Computed values

Task: estimate the DFT (r2SCAN) result for Ge-site Y (Y(Ge)) in tetragonal GeO2 (charge state -1) (remark: rough, as an atom is too loosely held to be harmonic).
Answer: on-site force constant of Y (softest direction) 14.0 eV/Å², on-site force constant of Y (intermediate direction) 26.5 eV/Å² and on-site force constant of Y (stiffest direction) 34.1 eV/Å²

Task: estimate the DFT (PBEsol) result for C-site Y (Y(C)) in 3C-SiC [F-43m, cubic] (defect charge +3, Y relaxes away from the ideal site) (remark: from a small supercell, whose images affect the defect strongly).
Answer: on-site force constant of Y (softest direction) 7.0 eV/Å², on-site force constant of Y (intermediate direction) 17.6 eV/Å² and on-site force constant of Y (stiffest direction) 28.6 eV/Å²